orthorhombic tantalum trialuminide (TaAl₃) [Cmmm], in the unit cell of TaW₃
functional: DFT (PBEsol)
mean nearest-neighbour (NN) spacing: 2.735 Å
average nearest-neighbor distance at the 8-coordinate Al site: 2.761 Å

rhombohedral PtAg [R3̄m], in the unit cell of PtCu
functional: r2SCAN meta-GGA
mean nearest-neighbour (NN) spacing: 2.650 Å
average nearest-neighbor distance at the 12-coordinate Ag site: 2.683 Å